Computed values

wz-GaN:Zn,Ta with 16.7% Zn and 8.33% Ta as percentages of all cation sites, cell and ions relaxed to zero stress, single Ga36Zn8Ta4N48 SQS cell
functional: hybrid DFT (HSE06)
remark: the same calculation in r2SCAN+rVV10 missed its lab check
ion-clamped dielectric constant perpendicular to c: 5.38
ε_zz^∞ (z ∥ c): 5.56

wurtzite Al0.67Sc0.33N with La on 8.33% of the cation sites, (0001) film at -3% biaxial strain, one quasi-random Al28Sc16La4N48 cell
functional: DFT (r2SCAN)
remark: the same calculation in r2SCAN+rVV10 missed its lab check
ion-clamped dielectric constant perpendicular to c: 5.45
ε_zz^∞ (z ∥ c): 5.55

wz-GaN:Mg,Zr with 16.7% Mg and 16.7% Zr as percentages of all cation sites, (0001) film, ε_xx = ε_yy = 0%, single SQS cell (Ga32Mg8Zr8N48)
functional: r²SCAN+rVV10
remark: this method missed its lab check
ion-clamped dielectric constant perpendicular to c: 5.75
ε_zz^∞ (z ∥ c): 5.91

wz-Al0.75Sc0.25N with a cation-site Ga concentration of 16.7%, (0001) film, ε_xx = ε_yy = -2%, single SQS cell (Al28Sc12Ga8N48)
functional: DFT (r2SCAN)
remark: the same calculation in r2SCAN+rVV10 missed its lab check
ion-clamped dielectric constant perpendicular to c: 4.93
ε_zz^∞ (z ∥ c): 5.14

wurtzite GaN in which Be replaces 6.25% of the cations and 2.08% of the N sites are left vacant for charge compensation, cell and ions relaxed to zero stress, single Ga45Be3N47 SQS cell
functional: hybrid DFT (HSE06)
remark: the same calculation in r2SCAN+rVV10 missed its lab check
ion-clamped dielectric constant perpendicular to c: 5.06
ε_zz^∞ (z ∥ c): 5.24

wz-AlN:Zn,Si with 8.33% Zn and 8.33% Si as percentages of all cation sites, cell and ions relaxed to zero stress, single Al40Zn4Si4N48 SQS cell
functional: DFT (LDA)
remark: the same calculation in r2SCAN+rVV10 missed its lab check
ion-clamped dielectric constant perpendicular to c: 4.60
ε_zz^∞ (z ∥ c): 4.85

wurtzite Zn0.67Mg0.33O with Ce on 4.17% of the cation sites and compensating vacancies on 4.17% of the cation sites, stress-free, one quasi-random Zn28Mg16Ce2O48 cell
functional: hybrid DFT (HSE06)
remark: the same calculation in r2SCAN+rVV10 missed its lab check
ion-clamped dielectric constant perpendicular to c: 3.35
ε_zz^∞ (z ∥ c): 3.42

wurtzite-type AlN with In substituting 16.7% of the cations in c-axis-oriented columns, Al40In8N48 supercell, cell shape and volume relaxed to zero stress
functional: DFT (LDA)
remark: the same calculation in r2SCAN+rVV10 missed its lab check
ion-clamped dielectric constant perpendicular to c: 4.88
ε_zz^∞ (z ∥ c): 5.10

wz-Al0.67Sc0.33N:Mg,Si with 4.17% Mg and 4.17% Si as percentages of all cation sites, cell and ions relaxed to zero stress, single Al28Sc16Si2Mg2N48 SQS cell
functional: hybrid DFT (HSE06)
remark: the same calculation in r2SCAN+rVV10 missed its lab check
ion-clamped dielectric constant perpendicular to c: 4.73
ε_zz^∞ (z ∥ c): 4.96

wz-Al0.75Sc0.25N with a cation-site Gd concentration of 2.08%, cell and ions relaxed to zero stress, single Al35Sc12GdN48 SQS cell
functional: DFT (r2SCAN)
remark: the same calculation in r2SCAN+rVV10 missed its lab check
ion-clamped dielectric constant perpendicular to c: 4.86
ε_zz^∞ (z ∥ c): 5.05

wurtzite AlN with Mg on 16.7% of the cation sites and Ta on 8.33% of the cation sites, (0001) film at +3% biaxial strain, one quasi-random Al36Mg8Ta4N48 cell
functional: DFT (r2SCAN)
remark: the same calculation in r2SCAN+rVV10 missed its lab check
ion-clamped dielectric constant perpendicular to c: 4.62
ε_zz^∞ (z ∥ c): 4.87

wurtzite AlN in which Be replaces 8.33% of the cations and O replaces 8.33% of the anions, cell and ions relaxed to zero stress, single Al44Be4N44O4 SQS cell
functional: DFT (LDA)
remark: the same calculation in r2SCAN+rVV10 missed its lab check
ion-clamped dielectric constant perpendicular to c: 4.34
ε_zz^∞ (z ∥ c): 4.54

wz-AlN:Ga,Y with 8.33% Ga and 8.33% Y as percentages of all cation sites, cell and ions relaxed to zero stress, single Al40Ga4Y4N48 SQS cell
functional: DFT (r2SCAN)
remark: the same calculation in r2SCAN+rVV10 missed its lab check
ion-clamped dielectric constant perpendicular to c: 4.56
ε_zz^∞ (z ∥ c): 4.69

wz-AlN:Zn,Ti with 16.7% Zn and 16.7% Ti as percentages of all cation sites, (0001) film, ε_xx = ε_yy = -1%, single SQS cell (Al32Zn8Ti8N48)
functional: DFT-PBEsol
remark: the same calculation in r2SCAN+rVV10 missed its lab check
ion-clamped dielectric constant perpendicular to c: 5.79
ε_zz^∞ (z ∥ c): 6.16

wz-AlN with a cation-site Sc concentration of 50%, (0001) film, ε_xx = ε_yy = 0%, single SQS cell (Al24Sc24N48)
functional: DFT (r2SCAN)
remark: the same calculation in r2SCAN+rVV10 missed its lab check
ion-clamped dielectric constant perpendicular to c: 5.32
ε_zz^∞ (z ∥ c): 5.65

wurtzite ZnO with Mg on 66.7% of the cation sites, stress-free, one quasi-random Mg32Zn16O48 cell
functional: DFT (LDA)
remark: the same calculation in r2SCAN+rVV10 missed its lab check
ion-clamped dielectric constant perpendicular to c: 3.42
ε_zz^∞ (z ∥ c): 3.50